Crystal & Space group & System & Functional & Remark & Result \\
\hline
CaAuZn$_{2}$Pb & I4mm & - & optB88-vdW & - & density of states within about 0.2 eV of the Fermi level 0.420 states/eV per atom \\
LaCo$_{2}$Ga$_{2}$B & P4/mmm & - & PBEsol & - & density of states within about 0.2 eV of the Fermi level 0.563 states/eV per atom; spin polarisation near the Fermi level 24.97 %; shear modulus (Hill average) 79.92 GPa; Young's modulus (Hill average) 199.3 GPa; elastic constant C11 280.2 GPa; elastic constant C12 63.56 GPa \\
Au2In2SnSb & P-4m2 & - & HSE06 & - & density of states within about 0.2 eV of the Fermi level 0.353 states/eV per atom \\
Sc$_{2}$Pd$_{2}$CuAu & Amm2 & - & r2SCAN+SOC & - & density of states within about 0.2 eV of the Fermi level 0.559 states/eV per atom \\
Mg$_{4}$IrAuIn$_{2}$ & P$\bar{6}$m2 & - & LDA & - & density of states within about 0.2 eV of the Fermi level 0.362 states/eV per atom \\
YTaN$_{2}$ & R$\bar{3}$m & - & LDA & - & density of states within about 0.2 eV of the Fermi level 0.340 states/eV per atom; mean Fermi velocity 6.280 10⁵ m/s; Drude plasma energy (mean over directions) 5.893 eV; Drude plasma energy (in the basal plane) 6.309 eV; Drude plasma energy (along c) 4.959 eV; resistivity times mean free path, ρλ (mean over directions) 10.36 10⁻¹⁶ Ω m² \\
Ga$_{4}$AlN$_{2}$As$_{3}$ & R3m & - & PBEsol & - & density of states within about 0.2 eV of the Fermi level 0.118 states/eV per atom \\
T′-La$_{2}$CuO$_{4}$ & I4/mmm & -2.25% biaxial strain in the (100) plane, other dimensions held & r2SCAN+SOC & doubtful: the cell isn't fully relaxed & density of states within about 0.2 eV of the Fermi level 0.106 states/eV per atom; energy relative to the unstrained cell 15.15 meV/atom; mean in-plane stress, positive in tension -7.932 GPa \\
ordered Si$_{0.5}$Ge$_{0.25}$Sn$_{0.25}$ & R3m & at 8 GPa & rSCAN & - & density of states within about 0.2 eV of the Fermi level 0.060 states/eV per atom \\
RhAl3 & Pm-3m & - & SCAN & - & density of states within about 0.2 eV of the Fermi level 0.278 states/eV per atom; mean Fermi velocity 7.105 10⁵ m/s \\
Hf$_{3}$Pd$_{2}$Zn & P4mm & - & PBEsol & - & density of states within about 0.2 eV of the Fermi level 0.793 states/eV per atom; shear modulus (Hill average) 49.06 GPa; Young's modulus (Hill average) 132.4 GPa; elastic constant C11 188.2 GPa; elastic constant C12 119.3 GPa; elastic constant C13 132.6 GPa \\
CaIrSn & P4/nmm & at 1.5 GPa & r2SCAN+SOC & - & density of states within about 0.2 eV of the Fermi level 0.473 states/eV per atom \\
Co4AlIn2Ge & Pmmm & +1.5% biaxial strain in the (001) plane & r2SCAN & - & density of states within about 0.2 eV of the Fermi level 0.436 states/eV per atom; spin polarisation near the Fermi level -4.48 %; largest spin moment on one atom 0.962 μB; energy relative to the unstrained cell 5.201 meV/atom; mean in-plane stress, positive in tension 3.880 GPa \\
WZrSi2 & Imm2 & - & PBEsol & - & density of states within about 0.2 eV of the Fermi level 0.380 states/eV per atom; mean Fermi velocity 5.260 10⁵ m/s; Drude plasma energy (mean over directions) 4.483 eV; resistivity times mean free path, ρλ (mean over directions) 14.77 10⁻¹⁶ Ω m² \\
Rh & P6$_{3}$/mmc & -1% biaxial strain in the (0001) plane & optB88-vdW & - & density of states within about 0.2 eV of the Fermi level 1.412 states/eV per atom; mean Fermi velocity 4.373 10⁵ m/s \\
HfZrAu2 & P4mm & - & PBEsol & - & density of states within about 0.2 eV of the Fermi level 0.510 states/eV per atom; mean Fermi velocity 4.752 10⁵ m/s; shear modulus (Hill average) 66.72 GPa; Young's modulus (Hill average) 174.4 GPa; elastic constant C11 201.6 GPa; elastic constant C12 126.7 GPa \\
MoP$_{2}$ & Cmc2$_{1}$ & -1% uniaxial strain along [100] & HSE06 & - & density of states within about 0.2 eV of the Fermi level 0.107 states/eV per atom \\
Mn2RhIn & F-43m & on the lattice of Mn2CoIn & r2SCAN+rVV10 & - & density of states within about 0.2 eV of the Fermi level 0.225 states/eV per atom; mean Fermi velocity 7.669 10⁵ m/s; spin polarisation near the Fermi level 71.55 %; largest spin moment on one atom 3.944 μB \\
BaLaZn2Ge2 & P-3m1 & on the lattice of BaLaZn2Si2 & HSE03 & - & density of states within about 0.2 eV of the Fermi level 0.485 states/eV per atom \\
PdAuZn & I4mm & - & r2SCAN+rVV10 & - & density of states within about 0.2 eV of the Fermi level 0.303 states/eV per atom; mean Fermi velocity 8.742 10⁵ m/s \\
LaTi$_{2}$Ga$_{4}$ & I4/mmm & - & LDA & - & density of states within about 0.2 eV of the Fermi level 0.868 states/eV per atom \\
YRh3B2 & P6/mmm & - & MS2 & - & density of states within about 0.2 eV of the Fermi level 0.407 states/eV per atom \\
TlGaPAs & R3m & - & PBEsol & - & density of states within about 0.2 eV of the Fermi level 0.037 states/eV per atom \\
BaPtAu$_{4}$ & Cmmm & - & optB88-vdW & - & density of states within about 0.2 eV of the Fermi level 0.300 states/eV per atom \\
Ni$_{2}$AuSi & P4/mmm & - & WC & - & density of states within about 0.2 eV of the Fermi level 0.740 states/eV per atom; mean Fermi velocity 3.150 10⁵ m/s \\
TaRh$_{2}$Al$_{3}$ & P4mm & on the lattice of TaAg2Al3 & WC & doubtful: a control may not isolate what it is meant to, or may not be quite as described & density of states within about 0.2 eV of the Fermi level 0.482 states/eV per atom \\
TiPt$_{2}$Ga & P6$_{3}$/mmc & - & mBEEF & - & density of states within about 0.2 eV of the Fermi level 0.460 states/eV per atom \\
W2MoAl & P42/mmc & - & SCAN & - & density of states within about 0.2 eV of the Fermi level 0.421 states/eV per atom \\
HfSb2 & P4/nmm & +4.5% shear strain between [110] and [001] & r2SCAN+rVV10+SOC & - & density of states within about 0.2 eV of the Fermi level 0.325 states/eV per atom; energy relative to the unstrained cell 4.376 meV/atom; shear stress 1.345 GPa \\
Ir$_{3}$PtAl$_{4}$ & P4/mmm & - & rVV10 & - & density of states within about 0.2 eV of the Fermi level 0.197 states/eV per atom \\
TiTaCd$_{2}$ & P4/mmm & - & HSE06 & doubtful: the cell isn't fully relaxed & density of states within about 0.2 eV of the Fermi level 0.458 states/eV per atom; spin polarisation near the Fermi level 14.53 %; largest spin moment on one atom 1.111 μB \\
SrLaIr4 & F-43m & - & r2SCAN-L & - & density of states within about 0.2 eV of the Fermi level 0.981 states/eV per atom \\